Computed values

| Formula | Space group | System | Method | Workfunction [eV] |
|---|---|---|---|---|
| NiWP2 | P63/mmc | (10-10) surface, 5.7 Å film | LDA | 5.03 |